Calculated properties

Fe6Ir2PdPt (P4mm, no. 99) / r2SCAN (remark: not the ground state; doubtful: it relaxed to a cell whose proportions differ from the given one's by over 8%) / magnetic moment 2.1 Bohr magnetons per atom
cubic AlPt3 / vdW-DF3-opt2 / volume per atom 15 Å3/atom
Cl4K2RbTl (P2/m, no. 10) / r2SCAN / median energy of optical transitions 9.315 eV
Mo2V7 (C2/m, no. 12), ε_biax = +1.5% in the (100) plane / PET-MAD-S 1.6 (machine-learned potential) / volume per atom 14 Å3/atom
Mn2P (P63/mmc) / PBEsol (remark: doubtful: it relaxed to a cell whose proportions differ from the given one's by over 8%) / near-Fermi-level density of states (DOS, window half-width ≈ 0.2 eV) 0.843 states/eV per atom / G_VRH 119.3 GPa / VRH Young's modulus 306.2 GPa / elastic stiffness constant C11 340.9 GPa / elastic stiffness constant C12 95.21 GPa / elastic stiffness constant C13 232.8 GPa
Ag2S4SnSr (I222, no. 23), -2.4% strain along [010], no Poisson relaxation / r2SCAN / total energy per atom referenced to zero strain 2.460 meV per atom / σ (uniaxial, tension positive) -1.322 GPa
CsI6MnSc (P312, no. 149) / r2SCAN / electron band mass 1.83 m0
Cs2F5HfKO (I4mm, no. 107) / LDA (remark: doubtful) / directionally averaged hole effective mass (harmonic mean) 3.867 m0